Simulation summary

## hexagonal BaFeAlO4 (space group P63, #173)
r²SCAN+U+rVV10 results
largest atomic moment: 3.75 μB
magnetisation: 0.00 T
lead of parallel spins over the best other order: -5 meV per magnetic atom

## tetragonal ThFeAsN (space group P4/nmm, #129), transition: Néel
PBE linear response, mean field results
mean-field Néel temperature by linear response: 445 K